First-principles data

With MACE-MPA-0 (machine-learned potential), we obtain for FeGa2Te4 [P-42m] (+1% biaxial strain in the (001) plane) a V/N of 31 Å3/atom. With GGA-PBE, we obtain for TaNb2N3 [P-6m2] (remark: doubtful: it includes the strain energy of another functional's geometry) a ΔH_f of -1.2 eV per atom. Calculations on S9SeZr5 [P3m1] with MACE-MPA-0+D3(BJ) (machine-learned potential) (remark: without LO-TO splitting) yield a maximum zone-center phonon frequency (no LO-TO splitting) of 317 cm-1. Calculations on In3Al2Sb5 [C2] with MACE-MPA-0 (machine-learned potential) yield a V/N of 33 Å3/atom. Calculations on As4Ga5P [R3m] with GGA-PBE yield a lattice parameter along the a axis of 4.031 Å, a lattice constant c of 49.38 Å, a theoretical density of 4.869 g cm⁻³ and a mean nearest-neighbor separation of 2.455 Å. With GGA-PBEsol, we obtain for C2NbTa [Pmm2] (on the lattice of TaNbN2) a computed E_g of 0.0 eV. Calculations on Al3GaN4 [P-43m] with LDA yield a minimum optical phonon frequency ω_min at the Γ point (imaginary modes negative) of 245.7 cm-1. Calculations on SnSi5C4Ge2 [P3m1] (+1% biaxial strain in the (10-10) plane) with GGA-PBE yield a V/N of 15 Å3/atom. With r²SCAN, we obtain for GeSiW [P3212] (-0.75% uniaxial strain along [0001]) a V/N of 14 Å3/atom. With r²SCAN, we obtain for WReSe2Te2 [P3m1] an average DOS within approximately ±0.2 eV of the Fermi level of 0.312 states/eV per atom, a DOS spin polarization near E_F of 91.71 % and a maximum local spin moment of 1.031 μ_B. With GGA-PBE, we obtain for CuAu-ordered AlGaN2 (-3% uniaxial strain along [001]) an ε_s of 10. With GGA-PBEsol, we obtain for Sr2CoVO6 [P4/mmm] (at 8 GPa) a lattice parameter along the a axis of 3.762 Å, a lattice constant c of 7.401 Å, a theoretical density of 6.043 g cm⁻³, a mean nearest-neighbor separation of 2.001 Å, a shortest V nearest-neighbour distance of 1.818 Å and a distance from V to its farthest first-shell neighbor of 1.881 Å. With GGA-PBEsol, we obtain for a sheet of Mg2SnBr6 (-0.8% biaxial strain in its plane) a strain energy of 0.834 meV atom⁻¹ and an average in-plane stress (tensile positive) of -0.298 N/m. Calculations on Al4NiPt3 [R3] with EAM (force field) yield a V/N of 15 Å3/atom. With GGA-PBEsol, we obtain for NbSi8TaTi2 [Pm] a V/N of 14 Å3/atom. With GGA-PBE, we obtain for Zr4S5Se3 [Pm] (on the lattice of Pt4S5Se3) an average DOS within approximately ±0.4 eV of the Fermi level of 0.265 states/eV per atom.